According to revPBE+D3(BJ), Ca₄OS₃ in Pm3̄m, No. 221 has a ΔE_f of -2.42 eV atom⁻¹.

According to DFT-PBEsol, MoP in P-6m2 (+1.6% uniaxial strain along [0001], other dimensions held) has a ρ_ph(300 K) in the ab plane of 12.33 micro-ohm cm, a c-axis resistivity due to electron-phonon scattering at room temperature of 8.921 micro-ohm cm, an EPC constant λ of 0.278 and a 300 K electron mean free path of 10.61 nm.